Within GGA-PBEsol, interstitial C at the coincidence interface of NiAl(110) with bcc Ta(110) (A = 0.70 nm² per solute, coincidence lattice of 2:3 surface meshes, azimuthal rotation 0°, Ta strained by 0.1% and 0.1%) (remark: the same calculation in r2SCAN missed its lab check; an idealized interface, with no sites tried inside the Ta; the conductor would break within itself first) is found to have a Rice-Wang strengthening energy per solute atom (positive = strengthening, negative = embrittling), solute remaining on the Ta surface of -0.52 eV. Within PBE0-D3(BJ)//ωB97X-D3(BJ), the gas-phase dissociative ionization e⁻ + Al(vinyl)2 → Al(vinyl) + C2H3⁺ + 2 e⁻ (remark: not checked against measurements) is found to have an E_th (thermochemical, 0 K) of 11.02 eV. An O atom (neighbours Ga at 1.85 Å (which has 4 O), Zn at 1.90 Å (4 O), In at 2.26 Å (6 O), In at 2.32 Å (6 O)) in amorphous InGaZnO₄ (a-InGaZnO₄) (pristine, quenched model 8, 1 eV broadening, energies calibrated against the measured ZnO peak) was studied in r²SCAN with half a core hole (remark: not checked against measurements; a learned potential made the glass), where its O K-edge σ_abs at peak 1 of 2 equals 0.97 Mb and its O K-edge absorption cross section at the 2nd of 2 peaks equals 1.28 Mb. Within rev-vdW-DF2, cubic V₃Al (space group Pm3̄n, No. 223) (remark: not checked against measurements; has imaginary modes) is found to have a Gibbs free energy of formation at 200 °C (harmonic approximation) of -0.133 eV atom⁻¹, a Gibbs free energy of formation at 300 °C (harmonic approximation) of -0.134 eV atom⁻¹ and a Gibbs free energy of formation at 400 °C (harmonic approximation) of -0.136 eV atom⁻¹. A free-standing (110) slab, 1.9 nm thick, of cubic RuAl (space group Pm3̄m, No. 221) (9 layers of atoms, upper face decorated with ordered fluorine adatoms at an areal density of 7.9 nm⁻²) was studied in r²SCAN, where its density of states at the Fermi energy per conductor atom equals 0.825 states/(eV atom). Within ωB97M-V/C-PCM//B3LYP-D4 with no outer waters, the aqueous equilibrium [Sn(H2O)5]²⁺ + C3H4N2 ⇌ [Sn(C3H4N2)(H2O)3]²⁺ + 2 H2O (ligand, in any protonation state: imidazole) (remark: the same calculation in ωB97M-V/SMD missed its lab check) is found to have a base-10 logarithm of the binding constant K at 25 °C of 6.0. Within HSE06, Ta at an interstitial site (Taᵢ) in m-HfO₂ (charge -2, spin 1/2, about C1 symmetry, nucleus: Hf with 7 O at 2.09 to 2.26 Å, 2.86 Å from the atom with the most spin) (remark: hardly checked against measurements for such a metal; this charge is never the stable one; the orbital term is left out, and may be large; the isotropic part lacks core polarization) is found to have a ¹⁷⁷Hf HFC principal value A_ii (lowest in magnitude) of -11.6 MHz, an intermediate-magnitude principal value of the ¹⁷⁷Hf hyperfine tensor of -12.4 MHz and a principal component of A(¹⁷⁷Hf) with the largest absolute value of -17.9 MHz. Pt at an interstitial site (Ptᵢ) in Si-I (global-minimum configuration found for each charge state) was studied in DD-r²SCAN, where its algebraically smallest eigenvalue of P_ij, the elastic dipole tensor, in the 0 charge state (positive if the crystal expands) equals 8.0 eV, its intermediate principal elastic dipole component, charge 0 (sign convention: positive = expansive) equals 8.9 eV and its P_1 in the 0 charge state (elastic dipole principal values ordered P_1 ≥ P_2 ≥ P_3, positive for dilatation of the crystal) equals 8.9 eV.